DFT results

Formula, Case, Functional, Remark, Isotropic ¹⁷O hyperfine coupling [MHz], Principal ¹⁷O hyperfine value (smallest in size) [MHz], Principal ¹⁷O hyperfine value (middle in size) [MHz], Principal ¹⁷O hyperfine value (largest in size) [MHz]
low-density amorphous InGaZnO₄ (5.24 g/cm³), "O atom (neighbours In at 2.01 Å (which has 4 O), In at 2.11 Å (4 O), In at 2.14 Å (6 O); 2.23 Å from the defect) at an O vacancy (charge +1; the missing O was bonded to 2 In and 1 Zn; nearest metals Zn at 1.9 Å, In at 2.3 Å, In at 2.5 Å, Ga at 3.1 Å and Ga at 3.8 Å)", DFT (r2SCAN), not checked against measurements; a learned potential made the glass; this form is never the stable one in HSE06, -67.3, -61.2, -61.6, -79.0